crystal, space group, system, functional, remark, result
polar orthorhombic (Pca21) Hf0.5Zr0.5O2 with Lu on 6.25% of the cation sites and compensating vacancies on 1.56% of the O sites, -, "single-domain (111) epitaxial film at -2% in-plane biaxial strain, single Hf15Zr15Lu2O63 SQS, 1 ∥ long axis, 3 ∥ polarization defined relative to the fluorite phase", r²SCAN+rVV10, -, electronic (clamped-ion) part of the piezoelectric coefficient e33 0.61 C m⁻²; e33 (internal-strain contribution) -2.34 C m⁻²; elastic constant C33 without internal-strain relaxation 455 GPa
(11-20)-oriented 180° domain wall in ZnO with the wurtzite structure, -, armchair boundary between domains of opposite polarity, LDA on r²SCAN+rVV10 geometries, not checked against measurements, σDW 217.3 mJ/m²; domain-wall migration barrier per unit area 146.4 mJ/m²
one Rh atom on free-standing pristine monolayer 1H-MoS2, -, "where it lands, in a periodic sheet of 81 atoms", r²SCAN+rVV10, -, ε_HOMO relative to E_vac on the atom's side -5.39 eV; LUMO energy relative to the vacuum level on the atom's side -5.04 eV
F_O in a-InGaZnO4 (cooling rate 3 K/ps), -, "site: O, original coordination: 2 Ga (1.84, 1.86 Å) + 1 In (2.20 Å), Fermi level: CBM, reference states: ½F2 and ½O2", r²SCAN, a learned potential made the glass; not checked against measurements; one site in one model, defect formation energy E^f[X^q] for q = +1 -0.11 eV; defect formation energy E^f[X^q] for q = -1 1.46 eV
pristine AlN (10-10) facet, -, "Si atom (bonded to 3 C and Cl) of intact adsorbed SiMe3Cl, surface concentration Γ = 1.08 nm⁻²", HSE06 ΔSCF on r²SCAN+rVV10 geometries, "not checked against measurements; at best metastable, as a reacted form is lower", Si 2p3/2 XPS chemical shift vs. Si bonded to 3 C and one Cl in gas-phase TMCS 0.00 eV
TiN(100) (clean surface), -, "reaction [C6H6N]* + MoOCl4 → Cl* + [C6H6N]MoOCl3 at a full inhibitor layer of aniline (bound by aniline → C6H6N* + ½ H2; 4.5 per nm²), 1.78 nm² supercell", rev-vdW-DF2//r²SCAN+rVV10, not checked against measurements; an unconfirmed saddle; other bonds change too, transition-state energy relative to the separated reactants 0.04 eV
amorphous In-Ga-Zn-O (In:Ga:Zn = 5:1:3), -, "In atom (bonded to 5 O; 3.99 Å from the defect) at an O vacancy holding one H (charge +1; as H on metal; the missing O was bonded to 2 In, 1 Ga and 1 Zn; nearest metals In at 2.0 Å, In at 2.2 Å, Zn at 2.5 Å, Ga at 2.8 Å and Zn at 3.6 Å)", r²SCAN, "not checked against measurements; a learned potential made the glass; the structure isn't a minimum in HSE06; without the cell's charged background, about 0.2 eV higher per unit of positive charge; with the core hole its sign may differ", "In 1s binding energy shift without final-state effects, relative to the In average in the defect-free film 0.29 eV; initial-state indium 1s core-electron binding energy minus that of the same atom without the defect 0.11 eV"
"bare Si(100), with buckled dimers (p(2×2))", -, "C atom (bonded to 2 H, C and Al; C-C 1.53 Å, C-Al 1.99 Å; one of 2 alike) of intact adsorbed AlEt3, coverage 0.85 per nm²", HSE06 ΔSCF on r²SCAN+rVV10 geometries, "not checked against measurements; at best metastable, as a reacted form is lower", "core-level shift (CLS) of C 1s relative to carbon bonded to 2 H, one C and one Al in the free AlEt3 molecule -1.50 eV"
tetragonal rutile O2Sn, -, "point defect Al_Sn, charge 0, spin 1/2, about C2v symmetry, nucleus: O with 1 Al at 2.12 Å and 2 Sn at 2.21 Å, with the most spin", HSE, -, principal component of A(¹⁷O) with the smallest absolute value 75.8 MHz; ¹⁷O principal hyperfine coupling constant (middle by magnitude) 77.7 MHz; largest-magnitude principal value of the ¹⁷O hyperfine tensor -309 MHz; core-polarization contribution to the ¹⁷O isotropic hyperfine coupling constant 112 MHz
surface step C2H5(ads) → C2H4(ads) + H(ads) on CsCl-structured RuSi(110) with mixed Ru/Si termination, -, -, rev-vdW-DF2, -, "length of the breaking C-H bond in the transition state 1.54 angstrom; rigid-slab imaginary frequency at the first-order saddle point, given as a positive number 771 cm-1; net Bader charge of the adsorbate at the transition state -0.11 e; ZPE correction to Ea,fwd -0.14 eV"
hydroxylated hexagonal La2O3(0001) with a surface OH concentration of 10.0 × 10¹⁴ cm⁻², -, "reaction O-H* + ZrCp(NMe2)3 → O-Zr(C5H5)(NMe2)2* + HNMe2 (first ligand exchange), 1.20 nm² surface cell", ωB97M-V//r²SCAN+rVV10, not checked against measurements, "adsorption energy before reaction, E(adsorbed) − E(separated) -1.42 eV; E(separated products) − E(separated reactants) -1.39 eV; reaction energy from separated reactants to separated products, best site found -2.00 eV; reaction energy from separated reactants to adsorbed products, before desorption -1.95 eV; product desorption energy 0.56 eV"
electron ionization of gaseous InH3(NH3) with neutral loss of InH3 to leave NH3⁺ and 2 free electrons, -, -, B2GP-PLYP-D3(BJ)//ωB97X-D3(BJ), not checked against measurements, thermochemical onset at 0 K 10.77 eV
gas-phase dissociative ionization e⁻ + InH2(NEtMe) → InH(NEtMe) + H⁺ + 2 e⁻, -, -, PBE0-D3(BJ)//ωB97X-D3(BJ), not checked against measurements, thermochemical onset at 0 K 16.54 eV
(100) LiF, -, "reaction Li* + PMe3(g) → Li(PMe3)* at a top Li atom (originally bonded to 5 F), 1.18 nm² surface cell", ωB97M-V//r²SCAN+rVV10, not checked against measurements, ligand-uptake reaction energy -0.42 eV
clean (110) surface of rutile-phase TiO2 following HF adsorption to a coverage of 5.2 molecules/nm², -, 1.15 nm² surface cell, HSE06//r²SCAN+rVV10, "a rebuilt layer, which a real surface needn't reach; sensitive to the slab's thickness", "change in the vacuum level from the unmodified surface, with potentials aligned deep in the slab -0.05 eV"
"O vacancy next to 2 substitutional N on 2 neighboring O sites, near the interface of amorphous Al2O3 on amorphous InGaZnO4", -, "a-InGaZnO4 side of interface 1, d = 1.5 Å", HSE, one site in one model; shallow levels aren't counted; the defect moves or rebonds away from this site, energetically favored charge state with the Fermi level at the top of the valence band of amorphous InGaZnO4 4 e; stable charge q with the Fermi energy at the amorphous InGaZnO4 conduction-band edge 0.00 e
V_O in amorphous Ga-Zn-O (Ga:Zn = 1:2 at. ratio), -, "Δμ = 0 relative to ½O2, EF = CBM, sample 7 with 156 atoms", HISS, a learned potential made the glass; not checked against measurements, minimum formation energy among the sites for charge +2 3.96 eV; minimum formation energy among the sites for charge 0 3.16 eV
sphalerite-structure GaN:Er (50 at.% of cations), -, "zero external stress, random alloy modelled by one Ga24Er24N48 SQS", r²SCAN+rVV10, the same calculation in HSE06 missed its lab check; 4f levels left out, calculated VBM–CBM gap (counting any defect levels) 2.08 eV
α-PdCl2(110), -, "reaction Pd(TMEDA)* + 2 Cl* → Pd vacancy + PdCl2(TMEDA)(g) (TMEDA = tetramethylethylenediamine) at a top Pd atom (originally bonded to 4 Cl), 1.55 nm² cell", RPBE//r²SCAN+rVV10, not checked against measurements, energy change on desorption of the etch product 0.42 eV
Sn at the Σ7 (21-30)[0001] symmetric tilt grain boundary in hcp Ru, -, one solute atom per 0.61 nm², RPBE, only its sign in r2SCAN was checked against measurements; the host has moments that may be an artifact, "Rice-Wang strengthening energy per solute atom (positive = strengthening, negative = embrittling), solute left at its as-cleaved site -0.69 eV"
amorphous ternary oxide containing indium and gallium in a mole ratio of 2 to 1, -, "Ga atom (bonded to 6 O at 1.94 to 2.11 Å), pristine structure from quench run 2", LAK on r²SCAN geometries, such values missed their lab check; a learned potential made the glass, NQCC C_Q for Ga-71 17.6 MHz
elementary step Al(N(CH3)2)Br2* → AlBr2* + N(CH3)2* over γ-TiAl(110) with Al termination, -, -, optB88-vdW//rev-vdW-DF2, the same calculation in rev-vdW-DF2 missed its lab check, transition-state energy relative to the adsorbed reactant 0.86 eV; TS energy vs. gas-phase reactant -1.67 eV
dissociation of adsorbed SiClI3 into SiClI2* and I* on Si-terminated CoSi2(111), -, -, r²SCAN+rVV10//rev-vdW-DF2, the same calculation in rev-vdW-DF2 missed its lab check, transition-state energy relative to the adsorbed reactant 0.40 eV; TS energy vs. gas-phase reactant -0.29 eV
gas-phase dissociative electron attachment e⁻ + TaMeCl3 → TaMeCl2⁻ + Cl, -, -, CCSD(T)//ωB97X-D3(BJ), not checked against measurements; a ground state's spin is unsure, thermochemical onset at 0 K 3.37 eV
the reaction Ir(cod)* → Ir(cyclo[CCH2CH2CHCHCH2CH2CH])* + H* on Ir(211), -, "cod: 1,5-cyclooctadiene", harmonic transition-state theory on r²SCAN+rVV10//rev-vdW-DF2, the same calculation in rev-vdW-DF2 missed its lab check on barriers, base-10 logarithm of the forward reaction rate constant in s⁻¹ at 200 °C 12.8; base-10 logarithm of the forward reaction rate constant in s⁻¹ at 300 °C 12.7; base-10 logarithm of the forward reaction rate constant in s⁻¹ at 400 °C 12.7; log10 of the reverse reaction rate per site in s⁻¹ at unit coverages and 300 °C 5.6
gaseous HfEt(NMe2)3, -, name: tris(dimethylamido)(ethyl)hafnium, B2GP-PLYP-D3(BJ)//ωB97X-D3(BJ), not checked against measurements; the ion is at best metastable, electron affinity E(optimized neutral) − E(optimized anion) -0.70 eV; vertical detachment energy of the anion 0.30 eV
crystalline Si(001) with a nitrided SiO2 overlayer, -, "Si dangling bond (backed by three Si, a centre of the Pb family) (charge -1; 1.0 Å into the Si from the interface; nearest its centre are Si at 0.0 Å, Si at 2.3 Å and Si at 2.4 Å) in a stack", PBEsol on HSE06 geometries, atoms' shifts narrowly missed their lab check; one small model of the interface, "defect-induced N 1s BE shift in the initial-state approximation (one atom, 3.2 Å from the defect center) -0.58 eV; defect-induced O 1s BE shift in the initial-state approximation (one atom, 3.5 Å from the defect center) -0.50 eV; defect-induced N 1s BE shift in the initial-state approximation (one atom, 3.5 Å from the defect center) -0.44 eV; defect-induced ΔEB(Si 2p) (initial state, averaged over 2 atoms 3.6 Å from the defect center) -0.36 eV; defect-induced Si 2p BE shift in the initial-state approximation (one atom, 3.7 Å from the defect center) -0.36 eV; defect-induced N 1s BE shift in the initial-state approximation (one atom, 3.7 Å from the defect center) -0.47 eV"
Zn(C2H5)F* → Zn(C2H5)* + F* on W(110), -, -, optB88-vdW//rev-vdW-DF2, this method puts whole depositions too far uphill; an adsorbate has partly split, reaction energy at infinite separation of the adsorbed species -0.15 eV
the gas-phase dissociative electron attachment e⁻ + MoFCl5 → MoFCl4⁻ + Cl, -, -, PBE0-D3(BJ)//ωB97X-D3(BJ), not checked against measurements, thermochemical onset at 0 K -2.62 eV
amorphous AlOF (a-AlOF), -, "ligand transfer F* + Sn(acac)2 → acac* + SnF(acac), which hands acac to a top Al atom (originally bonded to 4 F and 2 O), 1.39 nm² surface cell", RPBE//r²SCAN+rVV10, not checked against measurements; one site of one small amorphous model; the product has a lower form; the starting site has a lower form, energy of reaction between the separated reactants and the separated products 1.70 eV; E_des of the gaseous product -0.97 eV
Ti8C5, R-3m, -, optB88-vdW//rev-vdW-DF2, not checked against measurements, "ΔGf(200 °C), harmonic approximation -0.789 eV atom⁻¹; ΔGf(300 °C), harmonic approximation -0.784 eV atom⁻¹; ΔGf(400 °C), harmonic approximation -0.779 eV atom⁻¹"
gas-phase dissociative electron attachment e⁻ + B(OEt)2 → B(OEt) + OEt⁻, -, -, r²SCAN-D4//ωB97X-D3(BJ), not checked against measurements, thermochemical onset at 0 K 2.23 eV